Computed values

HSEsol run on α-SnS [Pnma], +2% biaxial strain in the (100) plane finished: calculated band gap = 1.6 eV [experiment: unstrained SnS (Pnma): band gap = 1.1 eV]
SG4 run on NbTiSi₄ [C2/m, monoclinic] finished: density of states within about 0.2 eV of the Fermi level = 0.508 states/eV per atom
HSE06 hybrid DFT run on Ir₂CuZn [P4mm, tetragonal] (remark: without LO-TO splitting) finished: highest zone-center phonon = 222 cm-1
DFT (PBEsol) run on ordered BeZn₂STe₀.₅Se₁.₅ [C2, monoclinic] finished: bulk modulus = 70 GPa